Formula, Space group, System, Method, Remark, Result
gaseous Ru(CO)3, -, name: tricarbonylruthenium, binary-encounter-Bethe (BEB) theory on G0W0 levels//ωB97X-D3(BJ), not checked against measurements, peak electron-impact total ionization cross section (TICS) 15.7 Å²; peak position of the electron-impact ionization cross section 84 eV
4H-SiC substrate with its polar faces covered by nitrided SiO2, -, N atom (bonded to 1 H at 1.03 Å and 3 Si at 1.91 to 1.95 Å; bonded to the added H; 0.8 Å into the 4H-SiC from the interface at the C face (000-1) of 4H-SiC) at interstitial H (charge +1; 0.2 Å into the amorphous SiO2 from the interface at the C face (000-1) of 4H-SiC) in a stack, hybrid DFT (HSE06), one small model of the interface, IAO atomic charge of nitrogen in the electronic ground state -0.86 e
Sc diffusion along the (11-22)[1-100] symmetric tilt grain boundary in hcp Ru, -, -, DFT (r2SCAN), this method missed its lab check, excess energy of Sc on a substitutional site over the most favorable Sc configuration there 0.00 eV; energy difference between the substitutional Sc–vacancy pair on Ru sites and the most stable state of Sc there 1.52 eV
initially unpassivated GaAs(110) with hydrogen adsorbed to an areal density of 13.3 atoms/nm², -, A = 1.35 nm² per surface cell, r²SCAN+rVV10, "a rebuilt layer, which a real surface needn't reach", no. of broken back bonds (whole cell) 3
α-quartz SiO2, P3221, "B(Si)–Na(i) complex, ground-state configuration in each charge state", DD-r²SCAN, not checked against measurements, "lowest principal value of the force dipole tensor at defect charge q = 0 (positive when it dilates the crystal) -4.3 eV; P_2 (q = 0), elastic dipole tensor eigenvalue with P_1 ≤ P_2 ≤ P_3 (positive for expansion) -2.4 eV; largest eigenvalue of the defect force-dipole tensor at charge 0 (positive when the defect expands the lattice) 4.6 eV"
one adsorbed gold atom at a step with a triangular microfacet (B type) on the (0001) surface of osmium, -, -, transition-state theory on r²SCAN+rVV10, this method missed its lab check on barriers, k_terrace per path for hopping (T = 25 °C) 3.2e+09 s⁻¹; k_terrace per path for hopping (T = 100 °C) 1e+10 s⁻¹; k_terrace per path for hopping (T = 250 °C) 4e+10 s⁻¹
interstitial O near the interface of HfO2 on Si(001), -, "0.7 Å into the Si from interface 1, the upper (001) face of Si against HfO2, bonded to 2 Si at charge 0, bonded to 1 Hf + 2 Si at charge -2, Fermi level at the VBM of Si, against O2 molecules", DFT (r2SCAN), one site in one model; not converged with the cell's size; not checked against measurements, "ΔE_f, charge state -1 -2.09 eV"
amorphous In-Ga-Zn oxide (In:Ga:Zn = 5:1:6), -, "Zn atom (bonded to 4 O; to 5 O without the defect; 2.68 Å from the defect) at an O vacancy with one H 2.7 Å away (charge -1; as H on metal; the missing O was bonded to 2 In and 2 Zn; the metals nearest to the vacant site are In at 1.7 Å, Zn at 1.9 Å, In at 2.0 Å, Zn at 2.7 Å and Ga at 3.6 Å)", LAK on r²SCAN geometries, "such values missed their lab check; a learned potential made the glass; it may ionize in a larger cell; metals trap two of the electrons, and in HSE06 such forms are almost never as stable as charge +1", ⁶⁷Zn quadrupolar coupling constant C_Q -18.9 MHz